DFT results

Calculations on KBe2BO3F2 in R32 with r2SCAN meta-GGA yield an isochoric specific heat at 298 K of 0.902 J/(g K).

With r2SCAN meta-GGA, we obtain for Hg2Sb2O7 pyrochlore (calculated at 600 K) a cubic forces at classical thermal displacements percent of harmonic of 20, a four phonon percent of heat carrying phonons scattering of 14 and a tunnelling percent of conductivity of 22.

With r2SCAN+SOC, we obtain for p-type carriers in 3R beta-CuSCN in R3m a Seebeck coefficient at 900 K (doping 1e+18 per cm³) of 702 μV/K, a Seebeck coefficient at 900 K (doping 1e+19 per cm³) of 504 μV/K, a Seebeck coefficient at 900 K (doping 1e+20 per cm³) of 308 μV/K and a Seebeck coefficient at 900 K (doping 1e+21 per cm³) of 132 μV/K.

With r2SCAN meta-GGA, we obtain for Li2WO3(TeO3) in P21/c a vibrational free energy (50 K) of 70 meV/atom, a vibrational free energy (100 K) of 68 meV/atom, a vibrational free energy (200 K) of 59 meV/atom, a vibrational free energy (298 K) of 42 meV/atom, a vibrational free energy (600 K) of -44 meV/atom and a vibrational free energy (1000 K) of -213 meV/atom.